* bare Ru(0001), ordered monolayer of the phosphonic acid C6H7O3P (R-PO(OH)2 → RPO3* + H2, R = phenyl), 3.97 molecules per nm², 2 per cell: rev-vdW-DF2 mean molecule–substrate bond count 3 per molecule, average O–Ru bond length (molecule–surface) 2.04 angstrom
* wurtzite GaN containing 8.33 at.% yttrium relative to total cations, stress-free, one quasi-random Ga44Y4N48 cell, single domain: r²SCAN (remark: not checked against measurements) elastic stiffness constant C11 319 GPa, elastic stiffness constant C12 132 GPa, elastic stiffness constant C13 106 GPa, elastic stiffness constant C33 329 GPa, elastic stiffness constant C44 87 GPa
* gaseous Zr(NMe2)(OH)2, name: (dimethylamido)dihydroxozirconium: binary-encounter-Bethe (BEB) theory on Hartree-Fock orbitals with an ωB97M-V threshold (remark: not checked against measurements; Hartree-Fock's electronic state may differ from DFT's) kiz (Maxwellian, Te = 2 eV) 1.4e-15 m³/s, kiz (Maxwellian, Te = 3 eV) 6.1e-15 m³/s, kiz (Maxwellian, Te = 5 eV) 2.7e-14 m³/s, kiz (Maxwellian, Te = 10 eV) 1.2e-13 m³/s
* HNMe2 adsorbed on fluorinated anatase TiO2(101), with 5.2 terminal F and 5.2 bridging F per nm², coverage 0.86 per nm², intact: r²SCAN+rVV10 E_def(surface) 1.14 eV, adsorbate strain energy (distortion/interaction analysis) 0.08 eV, E_int between the deformed adsorbate and surface -2.12 eV, E_ads,nl (nonlocal dispersion part of the adsorption energy) -0.28 eV
* a-InGaZnO4 obtained at a quenching rate of 270 K ps⁻¹, In atom (neighbours O at 2.13, 2.14, 2.14, 2.15, 2.39 and 2.57 Å; nearest metal Ga at 3.00 Å; 4.71 Å from the defect) at an O vacancy (charge +1; the missing O was bonded to 1 Ga and 2 Zn; nearest metals Ga at 1.6 Å, Zn at 2.0 Å, Zn at 2.4 Å, Ga at 2.7 Å and Ga at 2.7 Å): r²SCAN (remark: not checked against measurements; a learned potential made the glass; this method's Ga and In couplings were 30 to 70% too small in two measured radicals; the isotropic part lacks core polarization; this form is never the stable one in HSE06) isotropic hyperfine parameter a for In-115 54.2 MHz, principal hyperfine parameter Aii of ¹¹⁵In (smallest in magnitude) 53.1 MHz, intermediate-magnitude principal value of the ¹¹⁵In hyperfine tensor 53.2 MHz, largest-magnitude principal value of the ¹¹⁵In hyperfine tensor 56.3 MHz
* amorphous SiO2 surface bearing 4.1 OH groups per nm², MoO2Cl2 adsorbed on a full inhibitor layer of (diethylamino)trimethylsilane (bound by SiMe3(NEt2) + H* → SiC3H9* + C4H11N; 2.8 per nm²), 1.45 nm² cell, gas at 10 Pa: transition-state theory on r²SCAN+rVV10 (remark: not checked against measurements; one patch of a glass that a learned potential made; the slab has a lower form; with estimated vibrations) log10 θeq of the intact molecule at 400 °C, neglecting reactions -9.9
* the gas-phase oxidative addition Rh(acac)(CO) + CH3OH → RhH(CH3O)(acac)(CO), acac: acetylacetonate: ωB97M-V//ωB97X-D3(BJ) ratio of the Eckart tunneling-corrected to the uncorrected rate constant for the highest TS at 100 °C 2, ratio of the Eckart tunneling-corrected to the uncorrected rate constant for the highest TS at 200 °C 1.5, ratio of the Eckart tunneling-corrected to the uncorrected rate constant for the highest TS at 300 °C 1.4, ratio of the Eckart tunneling-corrected to the uncorrected rate constant for the highest TS at 400 °C 1.3
* corundum (Al2O3), As(Al) center, charge +1, spin 1/2, about C3 symmetry, nucleus: Al with 6 O at 1.83 to 2.02 Å, 2.73 Å from the atom with the most spin: r²SCAN on HSE06 geometries (remark: this charge is never the stable one; the isotropic part lacks core polarization) isotropic ²⁷Al HFCC -3.02 MHz, ²⁷Al anisotropic hyperfine constant b (A∥ = a + 2b) 0.54 MHz
* wurtzite Al0.67Sc0.33N doped with Zn on 18.8% of cation sites and charge-compensated by vacancies on 6.25% of the N sites, stress-free, one quasi-random Al23Sc16Zn9N45 cell, single domain: GGA-PBEsol (remark: not checked against measurements) piezoelectric stress coefficient e33 2.47 C/m², piezoelectric stress coefficient e31 -0.54 C/m², piezoelectric stress coefficient e15 -0.16 C/m², effective thin-film piezoelectric coefficient e31,f -2.44 C/m²
* Al/Ta co-doped orthorhombic Pbcn HfO2 with 3.12% Al and 3.12% Ta on the cation sites, stress-free, one quasi-random Hf30AlTaO64 cell: HSE06 on r²SCAN+rVV10 geometries (remark: not checked against measurements) calculated electronic band gap (counting any defect levels) 5.84 eV
* Ga2O3 (amorphous), O atom (bonded to 3 Ga at 1.85 to 1.94 Å) (the lower in coupling of 2 such), defect-free, quenched sample 1: r²SCAN (remark: such values missed their lab check; a learned potential made the glass; the sign means little, as η is near 1) ¹⁷O C_Q 4.18 MHz, η (EFG) 0.93
* reaction Co(CO)4* → Co(CO)3* + CO* on Si-terminated CoSi2(111) precovered with 3.6 CO per nm², 1.12 nm² cell: harmonic transition-state theory on RPBE//rev-vdW-DF2 (remark: the barrier may be far too high, as the top wasn't joined to the reactant; no saddle, as the path falls straight to the products; may be too fast, as any rise to the separated fragments isn't counted) log10 of the rate constant of the forward reaction in s⁻¹ at 200 °C 8.0, log10 of the rate constant of the forward reaction in s⁻¹ at 300 °C 8.9, log10 of the rate constant of the forward reaction in s⁻¹ at 400 °C 9.5, log₁₀ of the reaction probability per gas-surface collision at 300 °C, without blocking by the layer -9.5
* amorphous In-Ga-Zn-O (In:Ga:Zn = 1:4:1), Ga atom (neighbours O at 1.89, 1.94, 1.94 and 2.20 Å; H at 1.57 Å; nearest metal Ga at 2.86 Å; 1.57 Å from the defect) at an O vacancy holding two H (charge 0; as two H on metals; the missing O was bonded to 1 In and 2 Ga; nearest metals Ga at 2.1 Å, Ga at 2.4 Å, In at 2.5 Å, Ga at 2.9 Å and Ga at 3.3 Å): LAK ΔSCF on r²SCAN geometries (remark: not checked against measurements; a learned potential made the glass) core-electron binding energy shift ΔCEBE of Ga 2p from the Ga mean in the defect-free film -0.10 eV
* gaseous PGMEA, name: 1-methoxy-2-propyl acetate: r²SCAN-D4//ωB97X-D3(BJ) (remark: not checked against measurements; the ion is at best metastable) adiabatic electron affinity (AEA) with the anion as a loose complex of fragments 0.05 eV
* Si0.5Ge0.5(100) with OH and H coadsorbed at the Si and Ge sites, respectively, of every dimer, on alternate sides of the row, N atom (in C6H18HfN3; bonded to 2 C and Hf; one of 3 alike) of the adsorbed product of the step O-H* + Hf(NMe2)4 → O-Hf(NMe2)3* + HNMe2, coverage 0.82 per nm²: r²SCAN ΔSCF on r²SCAN+rVV10 geometries (remark: its lab check passed, but had no case like this; one random arrangement of the alloy; the product may have lower forms) N 1s core-level binding energy (CLBE, from the surface's pre-adsorption vacuum level, aligned to one measured peak) 402.43 eV
* nitrogen vacancy (V_N) in the vicinity of the Si3N4/Si(111) interface, 2.2 Å into the amorphous Si3N4 from interface 2, at a site bonded to 3 Si: TASK (remark: one site in one model; shallow levels aren't counted) equilibrium trap charge state with EF at Ev of Si 1 e, q(EF = EC), Si -1 e
* gas-phase reaction InCl2(OSiH3) → InCl(OSiH3) + Cl: a collision-limit estimate on CCSD(T)//PBE0-D3(BJ) (remark: not checked against measurements) common logarithm of an upper bound on the high-pressure-limit rate constant in s⁻¹ at 200 °C -22.3, common logarithm of an upper bound on the high-pressure-limit rate constant in s⁻¹ at 300 °C -15.5, common logarithm of an upper bound on the high-pressure-limit rate constant in s⁻¹ at 400 °C -10.6
* one Ta atom on free-standing monolayer h-BN with a six-atom hole (one ring) whose 6 rim atoms each carry one H: HSE06+rVV10 on r²SCAN+rVV10 geometries (remark: not checked against measurements; a trap on the path costs more to leave; leaving the opening costs more) cross-layer diffusion barrier starting at the landing site 0.08 eV
* gas-phase reaction Pt(CH3)2(cod) → Pt(cyclo[CH2CH2CHCHCH2CHCHCH])(CH3) + CH4, cod: 1,5-cyclooctadiene: optB88-vdW//PBE0-D3(BJ) (remark: the same calculation in ωB97M-V missed its lab check on main-group barriers; a bond opens before this saddle, over an unknown barrier) one-step enthalpy of activation, 298 K 217.5 kJ mol⁻¹
* Ti(HBr)(NH2)Br3 adsorbed on N/Ti-terminated TiN(100): rev-vdW-DF2 (remark: a bond is so stretched that an adsorbate may be little more than its pieces; some starts fell apart, so it may be short-lived) net charge of the adsorbed species by Bader analysis -0.75 e, work-function difference between the surface with and without the adsorbate, one adsorbate per 1.07 nm² 0.59 eV, harmonic ν_max of the adsorbate 3440 1/cm
* Ba-substituted perovskite SrTiO3 (3 Ba on Sr sites per 4 formula units), lowest arrangement found, (001) film clamped to the lattice of LaNiO3, space group P4mm: r²SCAN+rVV10 (remark: not checked against measurements; for one orientation of the dopants) largest deviation of O from its ideal lattice site 0.09 angstrom
* aqueous cleavage of the Si-Si bond of Si(OSiH3)2(SiH3)-SiH3 (a cluster model of silicon under its native oxide) by HF, 3 further explicit waters, etchant at 1 mol/L, associative path: ωB97M-V/SMD//B3LYP-D4 (remark: this method missed its lab check) Gibbs energy change ΔG for forming the prereaction complex from the separated reactants at 25 °C 36.4 kJ mol⁻¹, ΔG(separated reactants → TS1) for Si-F formation with 2 H transfers at 25 °C 50.4 kJ mol⁻¹, relative Gibbs energy of the intermediate adduct (25 °C, separated reactants taken as zero) 47.0 kJ mol⁻¹, TS2 free energy relative to the sum of the isolated reactants (Si-Si breaking, transfer of 2 H, T = 25 °C) 76.1 kJ mol⁻¹, G(product complex) − G(separated reactants) at 25 °C -107.9 kJ mol⁻¹
* amorphous Ta2O5 surface bearing 4.7 OH groups per nm², reaction [C4H9S]* + HfCl4 → Cl* + [C4H9S]HfCl3 at a full inhibitor layer of butanethiol (bound by BuSH + OH* → C4H9S* + H2O; 3.1 per nm²), 1.27 nm² cell: optB88-vdW//r²SCAN+rVV10 (remark: not checked against measurements; one patch of a glass that a learned potential made; the slab has a lower form) ΔE_rxn (separated reactants → separated products) 0.94 eV
* GaSb (space group F-43m), anti-phase boundary on the (110) plane, under 3% compressive strain along the plane's normal, counting the work against that constant stress: HSE06 on r²SCAN geometries (remark: not checked against measurements) fault energy per unit area 221 mJ/m²
* PtCl2(CO)2/Si3H8 thermal ALD process for PtSi on Si-terminated PtSi(011) (b < a < c), doses: 10 Pa for 2 s then 100 Pa for 10 s, with 5 s purges: a mean-field microkinetic model on rev-vdW-DF2 (worse than guessing on published processes) (remark: this model missed its lab check; growth from the precursor alone may be false; the model has no sink for the precursor's carbon, so any that stays limits growth; some by-products' volatility is assumed; saturation is unsure, as dense layers rebuild the surface; no growth of PtSi, with solid SiC favoured; that may be false, as this functional puts deposition too far uphill) net growth per cycle of platinum at a deposition temperature of 200 °C 0.062 atoms/nm², net growth per cycle of silicon at a deposition temperature of 200 °C 0.062 atoms/nm²
* Ir3Ta (space group Pm-3m), anti-phase boundary on the (111) plane, with a shift of 1/2[1-10]: r²SCAN (remark: rough) excess volume per unit fault area, ΔV/A 0.04 angstrom
* *SiCl3I → *SiCl2I + *Cl on NbSi2(10-12) (Si-terminated): harmonic transition-state theory on RPBE//rev-vdW-DF2 (remark: further bonds break past the saddle) log₁₀(k_−1/s⁻¹), reverse step, per site with θ = 1 for each reacting adsorbate, T = 300 °C -0.6, reactive sticking coefficient at 300 °C (log10) -12.0
* wurtzite AlN containing 33.3 at.% indium relative to total cations, (0001) film at +1% biaxial strain, one quasi-random Al32In16N48 cell: r²SCAN (remark: not checked against measurements) static dielectric tensor component ε11 = ε22 at constant strain (3 ∥ c) 9.35, ε∥(0) for E ∥ c at fixed strain 10.71
* (100)-oriented β-ZrF4 surface, reaction Zr* + 4 F* + 3 C2H6(g) → Zr vacancy + ZrF(C2H5)3(g) + 3 HF(g) at a top Zr atom (originally bonded to 6 F), 1.54 nm² cell: r²SCAN+rVV10 (remark: this method missed its lab check on which materials etch) ΔE_overall per atom removed 11.05 eV
* aqueous-phase ligand exchange [Zn(H2PO4)(H2O)5]⁺ + H2PO4⁻ → [Zn(H2PO4)2(H2O)3] + 2 H2O, ligand, in any protonation state: phosphate: ωB97M-V/SMD//B3LYP-D4 with no outer waters (remark: this method missed its lab check; the method's mean absolute error on like measurements is 8.1 log units) log10 of the stability constant at 25 °C 5.3, ΔrG⦵(25 °C) -30.5 kJ mol⁻¹
* amorphous In-Zn-O with In:Zn = 2:1, O atom (bonded to 3 In; 2.75 Å from the defect) at interstitial H (charge +1; as a hydroxyl; nearest metals Zn at 2.3 Å, In at 2.6 Å, In at 2.7 Å, In at 2.8 Å and In at 2.8 Å): LAK on r²SCAN geometries (remark: such values missed their lab check; a learned potential made the glass) ¹⁷O C_Q 3.07 MHz
* rocksalt (RS) Al0.67Sc0.33N supercell with 12.5 substitutional Zn atoms per 100 cation sites and 4.17 compensating vacancies per 100 N sites, stress-free, one quasi-random Al26Sc16Zn6N46 cell: r²SCAN+rVV10 (remark: this method missed its lab check) total energy difference with respect to the wurtzite phase 72.4 meV per formula unit